BaMgS2O8 in #148 | MACE-MPA-0 (machine-learned potential) | c44 32.15 GPa | Poisson's ratio (Voigt–Reuss–Hill average) 0.234 | longitudinal wave speed cL in a polycrystal 5.067 km/s | transverse acoustic velocity vT in polycrystalline form 2.987 km/s | Debye temperature ΘD from the average sound velocity 416.5 K
ordered BeSn0.5Ge0.5P2 in #82 | PET-OMAD-S (machine-learned potential) | c44 62.65 GPa | Poisson's ratio (Voigt–Reuss–Hill average) 0.240 | longitudinal wave speed cL in a polycrystal 6.237 km/s | transverse acoustic velocity vT in polycrystalline form 3.646 km/s | Debye temperature ΘD from the average sound velocity 456.0 K
Ta5Ru7 in #164 | PET-OMat-S (machine-learned potential) | c44 39.68 GPa | highest phonon frequency at q = 0 for the cell used in the calculation 312.0 cm-1 | Poisson's ratio (Voigt–Reuss–Hill average) 0.382 | longitudinal wave speed cL in a polycrystal 4.862 km/s | transverse acoustic velocity vT in polycrystalline form 2.125 km/s | Debye temperature ΘD from the average sound velocity 283.8 K
MoWRu6Ge8 in R3 | MACE-MPA-0 (machine-learned potential) | c44 74.15 GPa | highest phonon frequency at q = 0 for the cell used in the calculation 266.2 cm-1 | ΔE_mix vs. R3 WRu3Ge4 and R3 MoRu3Ge4 -1.449 meV atom⁻¹ | Poisson's ratio (Voigt–Reuss–Hill average) 0.291 | longitudinal wave speed cL in a polycrystal 5.266 km/s | transverse acoustic velocity vT in polycrystalline form 2.859 km/s